Simulation summary

Crystal, Symmetry, Method, Remark, Formation energy per atom [eV per atom]
Pt3MoS8, C2/m, SevenNet-0 (machine-learned potential), not the ground state; doubtful: it includes the strain energy of another functional's geometry, -0.4
Cu3Mg5, Cmmm, r2SCAN, -, 0.0
FeRuCaP2, I-4m2, WC, -, -0.9
Zn4Pd3Mn, P4/mmm, MACE-MPA-0 (machine-learned potential), -, -0.4
Zn2GePbAs4, I-42m, PBEsol, -, -0.1
tetragonal copper cadmium germanium selenide, -, PET-OMat-S (machine-learned potential), -, -0.3
Fe3ZnS4, P-43m, LDA, not the ground state; doubtful, -0.4
Bi2Se, P-3m1, rev-vdW-DF2, -, -0.2
AgSbO, Pnma, LAK, doubtful: it includes the strain energy of another functional's geometry, -0.5
Co2NbMg, Fm-3m, LAK, -, 0.0
GaZnTiMg, Pmmm, PBEsol, -, -0.3
CrRuP2, Pmc21, SevenNet-0 (machine-learned potential), -, -0.6
CdSbTe2Cl, C2/m, SOGGA, -, -0.4
SbNS2Cl6, Immm, PET-OMAD-S+D3(BJ) (machine-learned potential), -, -0.5
VTe5, Cmcm, r2SCAN, doubtful: it includes the strain energy of another functional's geometry, -0.2
Au2PtCd3, P4/mmm, LDA, doubtful: it includes the strain energy of another functional's geometry, -0.2